| Compound | Symmetry | System | Theory | Remark | Result |
|---|---|---|---|---|---|
| WC | P-6m2 | Zn solute, Δμ_i ≤ 0 and vacancy E_f ≥ 0 as the only bounds on the rich limits, no limits from other compounds | optB86b-vdW on r2SCAN geometries | not checked against measurements | equilibrium E_a for interstitial diffusion from the ground-state site, W-rich 5.45 eV; equilibrium E_a for interstitial diffusion from the ground-state site, C-rich 5.94 eV |
| Nb4N3 | I4/mmm | Mn solute, Δμ_i ≤ 0 and vacancy E_f ≥ 0 as the only bounds on the rich limits, no limits from other compounds | DFT-r2SCAN | not checked against measurements; this route is in doubt | equilibrium E_a for interstitial diffusion from the ground-state site, Nb-rich 5.59 eV; equilibrium E_a for interstitial diffusion from the ground-state site, N-rich 7.22 eV |
| ZrSi2 | Cmcm | dissolved Ga, rich limits set by the pure elements or spontaneous vacancies, ignoring other compounds | optB86b-vdW on r2SCAN geometries | not checked against measurements | equilibrium E_a for interstitial diffusion from the ground-state site, Zr-rich 4.97 eV; equilibrium E_a for interstitial diffusion from the ground-state site, Si-rich 3.96 eV |
| Mo2C | Pbcn | dissolved Mn, rich limits set by the pure elements or spontaneous vacancies, ignoring other compounds | RPBE on r2SCAN geometries | not checked against measurements; this route is in doubt | equilibrium E_a for interstitial diffusion from the ground-state site, Mo-rich 4.33 eV; equilibrium E_a for interstitial diffusion from the ground-state site, C-rich 4.61 eV |
| Pd2Si | P-62m | dissolved Ge, rich limits set by the pure elements or spontaneous vacancies, ignoring other compounds | PBEsol on r2SCAN geometries | not checked against measurements | equilibrium E_a for interstitial diffusion from the ground-state site, Pd-rich 5.39 eV; equilibrium E_a for interstitial diffusion from the ground-state site, Si-rich 3.26 eV |
| Ta2C | P-3m1 | Fe solute, Δμ_i ≤ 0 and vacancy E_f ≥ 0 as the only bounds on the rich limits, no limits from other compounds | RPBE on r2SCAN geometries | not checked against measurements | equilibrium E_a for interstitial diffusion from the ground-state site, Ta-rich 4.56 eV; equilibrium E_a for interstitial diffusion from the ground-state site, C-rich 5.55 eV |
| ZrB2 | P6/mmm | Si solute, Δμ_i ≤ 0 and vacancy E_f ≥ 0 as the only bounds on the rich limits, no limits from other compounds | optB86b-vdW on r2SCAN geometries | not checked against measurements; may not be converged with the cell's size; this route is in doubt | equilibrium E_a for interstitial diffusion from the ground-state site, Zr-rich 10.90 eV; equilibrium E_a for interstitial diffusion from the ground-state site, B-rich 9.32 eV |
| CoSi2 | Fm-3m | Fe solute, Δμ_i ≤ 0 and vacancy E_f ≥ 0 as the only bounds on the rich limits, no limits from other compounds | RPBE on r2SCAN geometries | not checked against measurements | equilibrium E_a for interstitial diffusion from the ground-state site, Co-rich 2.72 eV; equilibrium E_a for interstitial diffusion from the ground-state site, Si-rich 2.72 eV |
| TiSi2 | Cmcm | Nb solute, Δμ_i ≤ 0 and vacancy E_f ≥ 0 as the only bounds on the rich limits, no limits from other compounds | optB86b-vdW on r2SCAN geometries | not checked against measurements | equilibrium E_a for interstitial diffusion from the ground-state site, Ti-rich 6.03 eV; equilibrium E_a for interstitial diffusion from the ground-state site, Si-rich 7.47 eV |
| NbN | P-6m2 | Au solute, Δμ_i ≤ 0 and vacancy E_f ≥ 0 as the only bounds on the rich limits, no limits from other compounds | PBEsol on r2SCAN geometries | not checked against measurements | equilibrium E_a for interstitial diffusion from the ground-state site, Nb-rich 9.92 eV; equilibrium E_a for interstitial diffusion from the ground-state site, N-rich 12.58 eV |
| Ta | P42/mnm | Fe solute | DFT-r2SCAN | this method missed its lab check | equilibrium activation energy for diffusion by the interstitial mechanism, relative to its most stable site 3.02 eV |
| MoSi2 | I4/mmm | Pd solute, Δμ_i ≤ 0 and vacancy E_f ≥ 0 as the only bounds on the rich limits, no limits from other compounds | optB86b-vdW on r2SCAN geometries | not checked against measurements; may not be converged with the cell's size; this route is in doubt | equilibrium E_a for interstitial diffusion from the ground-state site, Mo-rich 5.40 eV; equilibrium E_a for interstitial diffusion from the ground-state site, Si-rich 6.06 eV |
| TaN | P-62m | dissolved Ti, rich limits set by the pure elements or spontaneous vacancies, ignoring other compounds | RPBE on r2SCAN geometries | not checked against measurements; may not be converged with the cell's size; this route is in doubt | equilibrium E_a for interstitial diffusion from the ground-state site, Ta-rich 10.43 eV; equilibrium E_a for interstitial diffusion from the ground-state site, N-rich 12.40 eV |
| RhSi | Pnma | Pt solute, Δμ_i ≤ 0 and vacancy E_f ≥ 0 as the only bounds on the rich limits, no limits from other compounds | RPBE on r2SCAN geometries | not checked against measurements | equilibrium E_a for interstitial diffusion from the ground-state site, Rh-rich 3.17 eV; equilibrium E_a for interstitial diffusion from the ground-state site, Si-rich 4.76 eV |
| MoC | P-6m2 | Pd solute, Δμ_i ≤ 0 and vacancy E_f ≥ 0 as the only bounds on the rich limits, no limits from other compounds | RPBE on r2SCAN geometries | not checked against measurements | equilibrium E_a for interstitial diffusion from the ground-state site, Mo-rich 7.72 eV; equilibrium E_a for interstitial diffusion from the ground-state site, C-rich 8.09 eV |
| W2C | P-31m | Fe solute, Δμ_i ≤ 0 and vacancy E_f ≥ 0 as the only bounds on the rich limits, no limits from other compounds | DFT-r2SCAN | not checked against measurements | equilibrium E_a for interstitial diffusion from the ground-state site, W-rich 4.61 eV; equilibrium E_a for interstitial diffusion from the ground-state site, C-rich 4.65 eV |